Computed values

V(Si) in beta-silicon nitride (No. 176) (spin-polarized, total moment 2 μB at charge state 0 and 1 μB at charge state -1) was studied in HISS (remark: such values missed their lab check), where its full width at half maximum of the emission band at 0 K for electron capture at charge 0 equals 0.69 eV.
Within transition-state theory on optB88-vdW//r2SCAN+rVV10, the reaction O-H* + HfCl4 → O-HfCl3* + HCl at a full inhibitor layer of (dimethylamino)trimethylsilane (bound by SiMe3(NMe2) + H* → SiC3H9* + C2H7N; 2.5 per nm²) on disordered RuO₂ layer on Ru(0001), with 3.8 OH per nm² (a model of ruthenium's native oxide) (1.57 nm² slab cell, gas phase at 10 Pa) (remark: not checked against measurements; from a constrained structure, not a true saddle; its electronic state is in doubt; one patch of a glass that a learned potential made; other bonds change too; the inhibitors move aside, over an unknown barrier; the top may be a constrained point on the way into the layer; with estimated vibrations) is found to have a log10(r_net / s⁻¹) per site at 150 °C, competing reactions neglected of -8.4, a log10(r_net / s⁻¹) per site at 250 °C, competing reactions neglected of -7.2 and a log10(r_net / s⁻¹) per site at 350 °C, competing reactions neglected of -6.3.
Na(In) in bixbyite indium sesquioxide (No. 206) (charge -1, spin 1/2, on the In site with 6 O at a mean 2.18 Å, about C1 symmetry, nucleus: O with 4 In at 2.13 to 2.25 Å, 2.69 Å from the atom with the most spin) was studied in r2SCAN on HSE06 geometries (remark: this charge is never the stable one; in a test radical the isotropic part was over 25% off the all-electron value), where its isotropic hyperfine parameter a for ¹⁷O equals -7.94 MHz and its axial component of the ¹⁷O hyperfine tensor, (A∥ − A_iso)/2 equals -13.3 MHz.
Within one-shot HSE06 on r2SCAN+rVV10 orbitals and geometries, an unsupported 8-cation-layer (011) slab cleaved from ferroelectric o-ZrO₂ (Pca21) (polar axis [001], HF-covered surfaces (3 HF/38 Å² each)) (remark: not checked against measurements; sensitive to the arrangement of H; the k-mesh can miss a band edge) is found to have an ionization potential E_vac − E_VBM at the positively polarized surface of 7.21 eV, an IP (P⁻ surface) of 8.57 eV, a depth of the conduction band minimum below the vacuum level of the positive polar face of 2.64 eV, an electron affinity χ of the negatively poled surface of 4.00 eV and a calculated energy band gap (counting any surface states) of 4.57 eV.
An O atom (bonded to 2 In and 1 Zn; 3.03 Å from the defect) at an O vacancy holding one H (charge -1; as H on metal; the missing O was bonded to 4 In; nearest metals In at 1.9 Å, In at 2.4 Å, In at 2.7 Å, In at 2.9 Å and In at 3.5 Å) in amorphous In-Ga-Zn-O (In:Ga:Zn = 2:1:1) was studied in r2SCAN (remark: such values missed their lab check; a learned potential made the glass; it may ionize in a larger cell; metals trap two of the electrons, and in HSE06 such forms are almost never as stable as charge +1), where its C_Q(¹⁷O) equals 4.67 MHz and its quadrupolar asymmetry equals 0.27.
Within ωB97M-V//ωB97X-D3(BJ), the gas-phase dissociation BCl(OEt)⁺ → BCl + OEt⁺ (rearranged) (remark: not checked against measurements) is found to have a ΔE of dissociation at 0 K of 4.00 eV.
One CH4 molecule in low-density a-SiO₂ (at the bottleneck of one simulation cell, within a ring of 10 Si and 10 O, centered 2.07 Å from the nearest atom of the unperturbed glass, shortest contact H···O 2.31 Å) was studied in r2SCAN on r2SCAN+rVV10 geometries (remark: not checked against measurements; the glass is a bond-switching model), where its permeation activation energy E_P (maximum along the most favorable pathway through the glass, measured from the free gas) equals 1.12 eV and its E_TS − E_min for diffusion (TS: highest point of the easiest path through the glass, min: lowest-energy site) equals 1.21 eV.
the decomposition step of surface-bound cyclic CH₂CH₂CH₂CH₂CH₂CH₂CHCH to cyclic CH₂CH₂CH₂CHCH₂CH₂CHCH plus adsorbed H on Cu(111) was studied in r2SCAN+rVV10//rev-vdW-DF2 (remark: not checked against measurements), where its energy of reaction with all species adsorbed separately equals 1.02 eV.
loss of one H atom from adsorbed CH₃N to the surface, forming CH₂N* and H*, on Si-terminated TaSi₂(101̄2) was studied in rev-vdW-DF2 (remark: this method missed its lab check; the surface itself rearranges), where its activation energy from the adsorbed reactant equals 1.04 eV.
Within rev-vdW-DF2, the reaction PF3* → PF2* + F* on Al-terminated RuAl(100) (remark: the saddle has no imaginary mode on a rigid slab) is found to have a length of the breaking P-F bond in the transition state of 2.37 angstrom, a net adsorbate charge at the transition state from Bader analysis of -1.83 e and a ΔE_ZPE‡ for the forward reaction of 0.00 eV.
A Zn atom (bonded to 5 O; to 4 O without the defect; 3.81 Å from the defect) at interstitial H (charge -1; as H on metal; nearest metals Ga at 1.6 Å, Ga at 2.2 Å, In at 2.2 Å, Ga at 2.8 Å and Zn at 3.0 Å) in amorphous InGaZnO4 (cooled at 270 K/ps) was studied in LAK on r2SCAN geometries (remark: such values missed their lab check; a learned potential made the glass; usually not the lowest form at this charge), where its ⁶⁷Zn quadrupolar coupling constant C_Q equals 24.8 MHz.
Within r2SCAN, GaN in the P63mc structure containing 6.1×10²⁰ cadmium impurities per cubic centimeter on 1.39% of the gallium lattice positions (periodic charge-neutral doping, pristine r2SCAN lattice constants, SOC not included) (remark: not checked against measurements; its carriers are neither clearly free nor bound) is found to have a net magnetisation per impurity atom of 0.58 μB, a site-projected magnetic moment of Cd of 0.03 μB and a magnetic moment on the nearest neighbors of Cd of 0.20 μB.